Computed values

Q: What does DFT-r2SCAN give for UY₂O₆ in Immm?
A: The average Bader volume per Y atom is 11.8 Å3, the average Bader volume per U atom is 13.7 Å3 and the average Bader volume per O atom is 12.5 Å3.

Q: What does DFT-r2SCAN give for NiRh3Ga2 in P4/mmm?
A: The average Bader volume per Ni atom is 10.4 Å3, the average Bader volume per Rh atom is 15.8 Å3 and the average Bader volume per Ga atom is 10.6 Å3.

Q: What does r²SCAN+U give for AmCu₃SrRaO₇ in Pmm2?
A: The average Bader volume per Ra atom is 24.4 Å3, the average Bader volume per Sr atom is 17.0 Å3, the average Bader volume per Cu atom is 10.6 Å3, the average Bader volume per Am atom is 15.4 Å3 and the average Bader volume per O atom is 12.3 Å3.

Q: What does DFT-r2SCAN give for SnGa₂Ag₉ in P4/mmm?
A: The average Bader volume per Ag atom is 17.7 Å3, the average Bader volume per Ga atom is 15.8 Å3 and the average Bader volume per Sn atom is 20.4 Å3.

Q: What does DFT-r2SCAN give for Sc3Ir2PdAl3 in P-62m?
A: The average Bader volume per Sc atom is 10.7 Å3, the average Bader volume per Ir atom is 32.2 Å3, the average Bader volume per Pd atom is 30.8 Å3 and the average Bader volume per Al atom is 9.1 Å3.

Task: estimate the DFT-r2SCAN result for Au₃Pt₂Sr in P6/mmm.
Answer: average Bader volume per Sr atom 18.3 Å3, average Bader volume per Pt atom 20.4 Å3 and average Bader volume per Au atom 20.8 Å3

Task: estimate the DFT-r2SCAN result for SrCaPd2P2 in P-3m1.
Answer: average Bader volume per Sr atom 18.5 Å3, average Bader volume per Ca atom 13.6 Å3, average Bader volume per Pd atom 22.8 Å3 and average Bader volume per P atom 24.0 Å3

Q: What does r²SCAN+U give for PuOBr in P4/nmm?
A: The average Bader volume per Pu atom is 19.6 Å3, the average Bader volume per O atom is 12.0 Å3 and the average Bader volume per Br atom is 34.4 Å3.

Q: What does DFT-r2SCAN give for Ru₆NbTa₅ in Immm?
A: The average Bader volume per Ta atom is 13.3 Å3, the average Bader volume per Nb atom is 14.1 Å3 and the average Bader volume per Ru atom is 18.0 Å3.

Q: What does DFT-r2SCAN give for RhNi₃W in P2₁/m?
A: The average Bader volume per W atom is 13.3 Å3, the average Bader volume per Ni atom is 10.9 Å3 and the average Bader volume per Rh atom is 14.5 Å3.

Task: estimate the DFT-r2SCAN result for RaBiO(BO3) in Pnma.
Answer: average Bader volume per Ra atom 27.4 Å3, average Bader volume per Bi atom 22.5 Å3, average Bader volume per B atom 1.6 Å3 and average Bader volume per O atom 15.9 Å3

Q: What does DFT-r2SCAN give for Mn₃P₂ in Pnma?
A: The average Bader volume per Mn atom is 11.3 Å3 and the average Bader volume per P atom is 18.6 Å3.

Q: What does DFT-r2SCAN give for Al₇Ga₄Ca₃ in C2/m?
A: The average Bader volume per Ca atom is 13.9 Å3, the average Bader volume per Ga atom is 29.4 Å3 and the average Bader volume per Al atom is 16.2 Å3.

Q: What does DFT-r2SCAN give for half-Heusler ScPtSb in F-43m?
A: The average Bader volume per Sc atom is 11.2 Å3, the average Bader volume per Pt atom is 26.5 Å3 and the average Bader volume per Sb atom is 26.4 Å3.

Task: estimate the r²SCAN+U+rVV10 result for Rb2VCl4F2 in C2/m.
Answer: average Bader volume per Rb atom 26.2 Å3, average Bader volume per V atom 7.6 Å3, average Bader volume per Cl atom 30.8 Å3 and average Bader volume per F atom 16.7 Å3

Q: What does DFT-r2SCAN give for ZrS2 in Fd-3m?
A: The average Bader volume per Zr atom is 12.3 Å3 and the average Bader volume per S atom is 29.6 Å3.

Q: What does r²SCAN+rVV10 give for Ba₃AsBr₂ in Immm?
A: The average Bader volume per Ba atom is 30.4 Å3, the average Bader volume per As atom is 47.6 Å3 and the average Bader volume per Br atom is 39.9 Å3.

Q: What does r²SCAN+U+rVV10 give for VCrO₂Cl₂ in Pmm2?
A: The average Bader volume per Cr atom is 8.3 Å3, the average Bader volume per V atom is 8.4 Å3, the average Bader volume per O atom is 12.0 Å3 and the average Bader volume per Cl atom is 28.0 Å3.

Q: What does DFT-r2SCAN give for Pd14AgSb in P4/mmm?
A: The average Bader volume per Pd atom is 15.3 Å3, the average Bader volume per Ag atom is 14.8 Å3 and the average Bader volume per Sb atom is 16.2 Å3.

Q: What does DFT-r2SCAN give for Ga₃Zn in P4/mmm?
A: The average Bader volume per Zn atom is 16.2 Å3 and the average Bader volume per Ga atom is 17.8 Å3.

Task: estimate the DFT-r2SCAN result for PaLiNSe in R-3m.
Answer: average Bader volume per Li atom 3.5 Å3, average Bader volume per Pa atom 19.3 Å3, average Bader volume per N atom 13.5 Å3 and average Bader volume per Se atom 35.1 Å3

Task: estimate the DFT-r2SCAN result for BaIr2Zn in R3m.
Answer: average Bader volume per Ba atom 28.7 Å3, average Bader volume per Ir atom 25.0 Å3 and average Bader volume per Zn atom 15.7 Å3

Task: estimate the DFT-r2SCAN result for Nb₄GeC₂S in P-6m2.
Answer: average Bader volume per Nb atom 12.6 Å3, average Bader volume per Ge atom 20.2 Å3, average Bader volume per C atom 11.7 Å3 and average Bader volume per S atom 18.8 Å3

Task: estimate the r²SCAN+rVV10 result for NbAlBr₈ in Cmcm.
Answer: average Bader volume per Al atom 5.3 Å3, average Bader volume per Nb atom 12.5 Å3 and average Bader volume per Br atom 37.2 Å3